{"formula": "CuMg4O5", "sg": "I4/mmm", "xc": "r²SCAN", "energy of formation [eV per atom]": -2.5}
{"formula": "BaTi₄O₉", "sg": "Pmmn, No. 59", "xc": "r²SCAN", "electronic permittivity by r2SCAN": 5.21}
{"formula": "CaAl₂Se₄", "sg": "Cccm, No. 66", "xc": "the study of doping limits (r2SCAN+rVV10, against HSE06's band edges)", "n-type doping limit below the conduction-band bottom [eV]": 1.17, "p-type doping limit above the valence-band top [eV]": 0.41, "higher doping limit [eV]": 1.17}
{"formula": "BaNd₂Cr₂O₇", "sg": "I4/mmm, No. 139", "xc": "r²SCAN", "share of the equilibrium shape on {001} [%]": 32.6}
{"formula": "Ba₇SrSn₁₂O₃₂", "sg": "Cm, No. 8", "xc": "r2SCANh", "calculated band gap with spin-orbit coupling [eV]": 3.71, "density [g/cm³]": 5.99, "energy above competing phases [meV/atom]": 52}
{"formula": "TlAgO₂", "sg": "R-3m, No. 166", "xc": "HSE06", "remark": "or more", "least vertical distance from the electrons' band to the next, near its edge, in HSE06 [eV]": 3}
{"formula": "Sr₃CdO(112)", "sg": "P4/mmm, No. 123", "xc": "r2SCAN+rVV10", "work function [eV]": 2.5}
{"formula": "HfRe₂(0001)", "sg": "P6₃/mmc, No. 194", "xc": "r²SCAN", "surface energy [J/m²]": 3.2}
{"formula": "Si₂Te(100)", "sg": "I-42m, No. 121", "xc": "r2SCAN+rVV10", "work function [eV]": 4.6}
{"formula": "Ta6C3N", "sg": "R3", "case": "(2-1-16) surface", "xc": "r²SCAN", "surface energy [J/m²]": 3.0}
{"formula": "Mg₃₂SiC₁₅", "sg": "Im-3m, No. 229", "xc": "r2SCANh", "volume [Å³ per atom]": 14}
{"formula": "CrTiO₄", "sg": "Cmmm, No. 65", "xc": "r2SCAN+U", "volume [Å³ per atom]": 10}
{"formula": "Ca₇Sn₃O₂(010)", "sg": "Cmmm, No. 65", "xc": "r²SCAN", "adsorption energy of whole N2 in r2SCAN [eV]": -0.26}
{"formula": "VO", "sg": "Pmmn, No. 59", "measured": "VO (Fm-3m): density 5.758 g/cm³", "xc": "r2SCAN+U", "density [g/cm³]": 5.55, "energy above competing phases [meV/atom]": -2}
{"formula": "TiSnO₄", "sg": "Cmmm, No. 65", "case": "titanium-site palladium", "xc": "the study of a defect (r2SCAN, against HSE06's band edges)", "defect's formation energy in mid-gap, under the growth that favours it [eV]": 1.08}
{"formula": "Sr7CrSn8F48", "sg": "I4/mmm", "xc": "r2SCAN0", "remark": "the magnetic order is undecided", "net moment [μB per atom]": 0.1}